First-principles data

Compound, Space group, System, Method, Remark, Result
HfO2, Pca21, "F on O's site next to interstitial H, in its lowest form at each charge", DFT (r2SCAN), not checked against measurements, lowest principal value of the elastic dipole (positive if it expands the crystal) (charge 0) -1.2 eV; middle principal value of the elastic dipole (positive if it expands the crystal) (charge 0) 4.3 eV; highest principal value of the elastic dipole (positive if it expands the crystal) (charge 0) 8.6 eV
InGaZnO₄, P2/m, "tin–vacancy complex (Sn_Ga–V_Ga), ordered cation sublattice, most stable configuration taken separately for each charge state", DD-r²SCAN, not checked against measurements, "lowest principal value of the elastic dipole (positive if it expands the crystal) (charge -2, Fermi level at the valence band top) 7.9 eV; middle principal value of the elastic dipole (positive if it expands the crystal) (charge -2, Fermi level at the valence band top) 14.9 eV; highest principal value of the elastic dipole (positive if it expands the crystal) (charge -2, Fermi level at the valence band top) 21.5 eV"
low quartz (SiO₂), -, "carbon incorporated on the silicon sublattice (C_Si), global-minimum configuration found for each charge state", hybrid DFT (HSE06), not checked against measurements, lowest principal value of the elastic dipole (positive if it expands the crystal) (charge 0) -10.0 eV; middle principal value of the elastic dipole (positive if it expands the crystal) (charge 0) -8.0 eV; highest principal value of the elastic dipole (positive if it expands the crystal) (charge 0) -3.9 eV
4H-SiC, -, "boron–oxygen complex (B_C–Oᵢ), global-minimum configuration found for each charge state", DFT (r2SCAN), not checked against measurements, "lowest principal value of the elastic dipole (positive if it expands the crystal) (charge +2, Fermi level at the valence band top) 5.5 eV; middle principal value of the elastic dipole (positive if it expands the crystal) (charge +2, Fermi level at the valence band top) 16.5 eV; highest principal value of the elastic dipole (positive if it expands the crystal) (charge +2, Fermi level at the valence band top) 29.4 eV"
monoclinic ZrO₂, -, "nitrogen–vacancy complex (N_O–V_O), in the lowest-energy configuration along its migration path", DFT (r2SCAN), a rival form or path lies close; not checked against measurements, "lowest principal value of the elastic dipole (positive if it expands the crystal) (charge +1, Fermi level at the valence band top) -2.7 eV; middle principal value of the elastic dipole (positive if it expands the crystal) (charge +1, Fermi level at the valence band top) 2.5 eV; highest principal value of the elastic dipole (positive if it expands the crystal) (charge +1, Fermi level at the valence band top) 3.1 eV"
wurtzite GaN, P63mc, "Ge on Ga's site, in its lowest form at each charge", DD-r²SCAN, not checked against measurements, "lowest principal value of the elastic dipole (positive if it expands the crystal) (charge +1, Fermi level at the valence band top) -3.0 eV; middle principal value of the elastic dipole (positive if it expands the crystal) (charge +1, Fermi level at the valence band top) -0.2 eV; highest principal value of the elastic dipole (positive if it expands the crystal) (charge +1, Fermi level at the valence band top) -0.2 eV"
c-BN, -, "interstitial zinc (Znᵢ), in the lowest-energy configuration along its migration path", DFT (r2SCAN), a rival form or path lies close; not checked against measurements, "lowest principal value of the elastic dipole (positive if it expands the crystal) (charge +2, Fermi level at the valence band top) 30.9 eV; middle principal value of the elastic dipole (positive if it expands the crystal) (charge +2, Fermi level at the valence band top) 42.2 eV; highest principal value of the elastic dipole (positive if it expands the crystal) (charge +2, Fermi level at the valence band top) 43.9 eV"
theta-TaN, P-6m2, Fe on Ta's site, RPBE, not checked against measurements, lowest principal value of the elastic dipole (positive if it expands the crystal) -11.0 eV; middle principal value of the elastic dipole (positive if it expands the crystal) -3.2 eV; highest principal value of the elastic dipole (positive if it expands the crystal) -3.2 eV